- Nb3V2Mn7 (R3m): r²SCAN formation energy -0.01 eV/atom
- Co7Ni (Fm-3m): r²SCAN largest atomic moment 1.99 μB, magnetisation 1.86 T, size of the spin polarisation at Fermi level 68 %, lead of parallel spins over the best other order 115 meV per magnetic atom